quartz (silica) in P3₂21, no. 154, complex formed by Cu at an interstitial site and N at the O position, charge +1, spin 1/2, about C1 symmetry, nucleus: Si with 3 O at 1.60 to 1.64 Å and 1 N at 1.68 Å, 2.77 Å from the atom with the most spin, mean of 2 alike
functional: PBEsol on HSE06 geometries
remark: the isotropic part lacks core polarization
isotropic ²⁹Si hyperfine coupling a: 13.9 MHz
axial ²⁹Si hyperfine coupling b (A∥ = a + 2b): -0.63 MHz

the aqueous cleavage of the Si-N bond of Si(NHSiH3)2(OH)-NHSiH3 (a cluster model of silicon nitride) by HF with HCl, 3 further explicit waters, etchant at 1 mol/L, its parts already together, an alternative to the lowest path found, associative path
functional: LC-ωPBE-D3(BJ)/SMD//B3LYP-D4
remark: this method missed its lab check; ωB97M-V's Si-N barriers are far below those from measured etch rates
Gibbs energy barrier at 25 °C (largest rise from the reactants or any minimum reached first): 34.6 kJ/mol

low-density non-crystalline InGaZnO₄ (mass density 5.53 g/cm³), O atom (bonded to 1 Ga and 2 Zn at 1.84 to 1.91 Å) (the higher in coupling of 2 such), defect-free, quenched sample 3
functional: r2SCAN with semicore states
remark: such values missed their lab check; a learned potential made the glass
quadrupole coupling C_Q of ¹⁷O: 5.07 MHz

La/Ta co-substituted Pca2₁ HfO₂ (La on 12.5% of cation sites, Ta on 12.5% of cation sites), stress-free, one quasi-random Hf24La4Ta4O64 cell, uniform polarization reversal with the polar and spacer layers swapping roles
functional: DFT (PBEsol)
remark: not checked against measurements; the polar phase is strongly distorted
switching barrier: 27.7 meV per formula unit
energy of the reversed state relative to the start, with the dopants left in place: -15.1 meV per formula unit
spontaneous polarization (half the charge switched along c): 40.6 μC/cm²